Computed values

| Crystal | Space group | System | Theory | Remark | Electron work function [eV] |
|---|---|---|---|---|---|
| orthorhombic Zn5AuCa6(100) slab | Cmmm | film thickness 7.7 Å | DFT-PBEsol | - | 3.13 |
| hexagonal ZnIrLa(11-20) slab | P-6m2 | film thickness 10.8 Å | DFT (LDA) | - | 3.63 |
| tetragonal Co2YSi2(100) slab | I4/mmm | film thickness 9.6 Å | HISS | - | 4.20 |
| Cu3SbTe4 | I-42m | (100) surface, 9.0 Å film | DFT (LDA) | - | 5.07 |
| tetragonal Sn2V(101) slab | I4/mcm | film thickness 6.2 Å | DFT-PBEsol | - | 4.24 |
| trigonal ZnCo2ScGe2(11-20) slab | P-3m1 | film thickness 4.0 Å | hybrid DFT (HSE06) | - | 4.48 |
| tetragonal AuY2Mg(110) slab | P4/mmm | film thickness 10.4 Å | mBEEF | - | 3.69 |
| tetragonal Cr7V(100) slab | I4/mmm | film thickness 8.0 Å | r2SCAN+rVV10 | - | 4.99 |
| SbTeCl | - | neutral Te-on-Cl antisite in a sheet, 36-atom cell | DFT (LDA) | doubtful | 5.46 |
| Ti5Cr | Cmmm | (100) surface, 8.9 Å film | SG4 | - | 4.00 |
| tetragonal In6Pt4Ba(001) slab | I-42m | film thickness 5.0 Å | DFT (r2SCAN) | - | 4.11 |
| tetragonal MnMoSc2(110) slab | P4mm | film thickness 8.5 Å | hybrid DFT (HSE06) | - | 3.57 |
| hexagonal SnInSb(11-20) slab | P63mc | film thickness 8.5 Å | DFT-PBEsol | - | 4.12 |
| NbHf2Te6 | - | 2D sheet | DFT-PBEsol | - | 4.62 |
| rhombohedral Au3Sr(11-20) slab | R-3m | film thickness 7.0 Å | r2SCAN+SOC | - | 4.05 |
| tetragonal Zn4Ca5Ge(110) slab | P4/mmm | film thickness 5.1 Å | DFT (LDA) | - | 1.82 |
| monoclinic BiAuBaSe3(100) slab | P21/m | film thickness 8.4 Å | WC | - | 4.47 |
| tetragonal Al4NiLa2Ge2(101) slab | I4/mmm | film thickness 16.6 Å | DFT (LDA) | - | 3.69 |
| ThNiSi | I41md | (110) surface, 7.1 Å film | DFT (r2SCAN) | - | 3.55 |
| CuIn5 | I4/mcm | (100) surface, 3.5 Å film | r2SCAN+SOC | - | 4.07 |
| Zr4PdAu | P4/mmm | (110) surface, 7.0 Å film | vdW-DF3-opt2 | - | 4.01 |
| Li2BaCd2Ge2 | R-3m | (10-11) surface, 11.7 Å film | DFT-PBEsol | - | 3.63 |
| monoclinic GeBiGaTe4 | C2/m | 2D sheet, 1-layer-thick film | r2SCAN+SOC | - | 5.02 |
| tetragonal PdCo3Fe4(110) slab | I41/amd | film thickness 4.1 Å | DFT-PBEsol | - | 4.88 |